CuGaSiO4 (space group C2/m)
functional: r²SCAN
electron effective mass: 1.19 m_e

wurtzite magnesia (space group P6_3mc, hexagonal), uniaxial [11-20] strain of +1.6%, laterally clamped
functional: MACE-MPA-0 (machine-learned potential)
energy relative to the unstrained cell: 1.909 meV/atom
uniaxial stress, positive in tension: 3.094 GPa

tetragonal Li2CdSiTe4 (space group I-4, tetragonal)
functional: HSE
calculated smallest direct gap: 2.522 eV

orthorhombic MnFe2Co2Ni7 (space group Amm2, orthorhombic), -3.6% equibiaxial strain in (001)
functional: MEAM (force field)
volume: 10.8 Å³/atom

orthorhombic NbTi3O8 (space group Pmm2, orthorhombic)
functional: r²SCAN
longest distance from Ti to its first shell of neighbours: 2.037 Å

orthorhombic PtCuAlAs (space group Pmn2_1, orthorhombic)
functional: GGA-PBE
volume: 15.9 Å³/atom

trigonal InGaAlSb3 (space group P3m1, trigonal)
functional: GGA-PBEsol
remark: doubtful
shear modulus (Hill average): 23.89 GPa
Young's modulus (Hill average): 61.58 GPa
elastic constant C11: 82.08 GPa
elastic constant C12: 36.27 GPa
elastic constant C13: 26.40 GPa
elastic constant C33: 95.42 GPa

tetragonal Pb2BiNbO6 (space group P4/mmm, tetragonal)
functional: GGA-PBEsol
lattice constant a: 4.217 Å
lattice constant c: 8.412 Å
density: 9.015 g/cm³
mean distance to the nearest neighbour: 2.221 Å